{"formula": "MoO2Cl2 adsorbed on Mo(321) precovered with 12.6 NH per nm²", "case": "1.11 nm² cell", "xc": "optB88-vdW//rev-vdW-DF2", "remark": "the same calculation in rev-vdW-DF2 missed its lab check on clean surfaces; a bond is so stretched that an adsorbate may be little more than its pieces; it may split as it lands; an adsorbed state may be short-lived", "change in adsorption energy from the clean surface (positive if weaker) [eV]": 2.59}
{"formula": "CH3O on the cymene-covered Ru(10-15) surface (0.6 cymene nm⁻²)", "case": "1.69 nm² cell, cymene: p-cymene", "xc": "optB88-vdW//rev-vdW-DF2", "remark": "the same calculation in rev-vdW-DF2 missed its lab check on clean surfaces; the search may have missed a lower arrangement of the layer; the clean surface's cell may differ in width", "change in adsorption energy from the clean surface (positive if weaker) [eV]": -0.04}